Simulation summary

1. amorphous HfO2 with 6.7 OH groups/nm², surface Hf atom (bonded to 7 O; 2.6 Å below the adsorbate-free surface's top heavy atom) beside intact adsorbed Sn(NMe2)4, coverage 0.84 per nm²: r2SCAN ΔSCF on r2SCAN+rVV10 geometries (remark: its lab check passed, but had no case like this; one small patch, and a learned potential made the glass; its calibration, in a metal, may not carry over; at best metastable, as a reacted form is lower; a bond of the surface opens; less sure for a transition metal in a compound) core-level Hf 4f7/2 binding energy (from the vacuum level of the adsorbate-free surface, calibrated to one measured line) 21.09 eV